DFT results

When Co2AuNiAs2 [P-62m, hexagonal] is calculated with PET-OMat-S (machine-learned potential), the lowest Γ-point phonon frequency excluding acoustic modes (imaginary reported as negative) is -82.29 cm⁻¹.